InGaZnO₄ (P2/m), Ag on the Ga site (Ag_{Ga}), Ga and Zn ordered in rows, charge +1, spin 1/2, about Cs symmetry, nucleus: Ga with 5 O at 1.89 to 2.14 Å, 2.14 Å from the atom with the most spin by PBEsol on HSE06 geometries (remark: the isotropic part lacks core polarization) -> isotropic ⁶⁹Ga hyperfine coupling a -36.3 MHz, axial ⁶⁹Ga hyperfine coupling b (A∥ = a + 2b) -0.39 MHz
alpha-Al₂O₃ (R3̄c), N interstitial defect (Nᵢ), charge +3, atom: Al with 6 O at 1.82 to 2.17 Å and 1 N at 2.19 Å, 2.2 Å from the defect by r2SCAN (remark: metastable, as the same atoms form a lower defect) -> Bader charge of Al (ground state) 2.51 e, change in the Bader charge of Al (from the perfect crystal) 0.00 e